First-principles data

compound & symmetry & functional & enthalpy of formation [eV per atom] \\
\hline
TlPrHg$_{2}$Te$_{4}$ & P-3m1 & r2SCAN+rVV10 & -0.66 \\
K$_{2}$Co$_{2}$O$_{5}$ & Fdd2 & r2SCAN+U & -1.19 \\
ZrIrPtH7 & C2/m & DFT (r2SCAN) & -0.24 \\
Ta$_{2}$Co$_{3}$Ni & R-3m & DFT (r2SCAN) & -0.14 \\
VCoB2 & Pnma & DFT (r2SCAN) & -0.50 \\
Na$_{3}$NbSe$_{4}$ & Pmn2$_{1}$ & DFT (PBE) & -0.97 \\
FeONBr$_{3}$ & Cc & DFT (r2SCAN) & -0.33 \\
SbCCl$_{9}$ & R3 & r2SCAN+D4 & -0.58 \\